DFT results

Compound; Space group; Case; measured; Theory; Remark; Result
PbSO3; P21/m; +1.2% shear strain between [010] and [100]; -; LAK; -; "hole effective mass (harmonic mean over directions) 3.045 mₑ; E_strained − E_unstrained 0.193 meV per atom; stress in shear 0.353 GPa"
argyrodite-type Li₆PSe₅Cl; -; -; -; LDA; doubtful; hole effective mass (harmonic mean over directions) 1.465 mₑ
monoclinic Sr₂Y₂O₂S₃; #12; keeping the Sr₂Bi₂O₂S₃ lattice; -; EV93; doubtful; hole effective mass (harmonic mean over directions) 0.780 mₑ
orthorhombic NaHS; #26; -; -; TASK; doubtful; hole effective mass (harmonic mean over directions) 1.986 mₑ
tetragonal Cs₂PtCl₄IBr; #107; -; -; r2SCAN; -; hole effective mass (harmonic mean over directions) 1.251 mₑ
monoclinic C₇H₈S; #4; P = 2 GPa; -; rVV10; doubtful: the cell isn't fully relaxed; hole effective mass (harmonic mean over directions) 7.565 mₑ
orthorhombic CH₄N₂Se; #26; keeping the CH₄N₂S lattice; -; r2SCAN+D3(BJ)-ATM+SOC; doubtful: a control may not isolate what it is meant to, or may not be quite as described; hole effective mass (harmonic mean over directions) 0.946 mₑ
orthorhombic ordered Mg₀.₂₅Zn₀.₅Hg₀.₂₅Se; #40; -; -; r2SCAN; -; "hole effective mass (harmonic mean over directions) 0.276 mₑ; total energy with respect to the I4̄-ordered phase 3.545 meV per atom"
post-aragonite CaCO₃; -; P = 2 GPa; -; r2SCAN; doubtful; hole effective mass (harmonic mean over directions) 1.404 mₑ
monoclinic ordered Al₀.₅Ga₀.₅Se; #8; keeping the AlGaTe₂ lattice; -; HLE17; -; hole effective mass (harmonic mean over directions) 1.085 mₑ
BaSr3O3; Ima2; -; -; r2SCAN; doubtful; hole effective mass (harmonic mean over directions) 1.174 mₑ
8H-SiC; P63mc; -; SiC (6H, P63mc): hole mass 1 m_e (single overall value); r2SCAN; -; hole effective mass (harmonic mean over directions) 0.603 mₑ
orthorhombic Ba₂Ag₂O₂Se; #71; -; -; OFR2; doubtful; hole effective mass (harmonic mean over directions) 0.449 mₑ
monoclinic C₄H₉P₇; #11; -; -; rVV10; -; hole effective mass (harmonic mean over directions) 1.559 mₑ
orthorhombic ordered RbTa₀.₅Nb₀.₅O₃; #44; -; -; HSE06; doubtful; hole effective mass (harmonic mean over directions) 1.603 mₑ
tetragonal HgCoC₄N₄Se₄; #82; -; -; HISS; -; "hole effective mass (harmonic mean over directions) 1.734 mₑ; maximum atom-resolved spin moment 2.534 μB"